First-principles data

When Mg4RhPd2Ag in R-3m is calculated with vdW-DF3-opt2, the enthalpy of formation is -0.54 eV/atom.